Computed values

| compound | system | theory | remark | result |
|---|---|---|---|---|
| 4H-SiC | F_{C}-Ti_{Si} pair, 4H polytype, charge +3, on the C site with 4 Si at 1.88 to 1.90 Å and the Si site with 4 C at 1.88 to 1.89 Å, atom: Ti with 3 C at 1.96 to 2.00 Å and 1 F at 2.02 Å, part of the defect | r²SCAN ΔSCF | such values missed their lab check, which had only other elements | Ti 2p XPS chemical shift vs. Ti on the Si site (q = 0) 1.78 eV; initial-state component of the Ti 2p XPS chemical shift, referenced to titanium substituting for silicon in the 0 charge state 1.98 eV; final-state relaxation contribution to the Ti 2p BE shift (reference: Ti on the Si sublattice at charge 0) -0.20 eV |
| orthorhombic Hf0.5Zr0.5O2 between TiN(111) electrodes with 5.6 more O per nm² | Ti atom (bonded to 3 N at 2.00 to 2.09 Å, 1 F at 2.12 Å and 1 O at 2.19 Å; bonded to the added F; in the electrode's outer plane that the polarization points away from) at interstitial F (2.1 Å into the orthorhombic Hf0.5Zr0.5O2 from the electrode's outer plane that the polarization points away from) in a stack | PBEsol ΔSCF on r²SCAN geometries | atoms' shifts narrowly missed their lab check; one small model of the interface; the oxide has a head-to-head domain wall | ΔEB(Ti 2p) relative to the same atom in the defect-free system -0.13 eV; initial-state contribution to the Ti 2p core-level shift relative to the same atom without the defect -0.15 eV; Ti 2p ΔBE, final-state part (with defect minus without, same atom) 0.02 eV |
| B1 MgO | B_{Mg}-Ti_{Mg} pair, charge +3, atom: Ti with 6 O at 1.92 to 2.08 Å, part of the defect | HSE06 ΔSCF on r²SCAN geometries | such values missed their lab check, which had only other elements | Ti 2p XPS chemical shift vs. Ti on the Mg site (q = +2) 0.05 eV |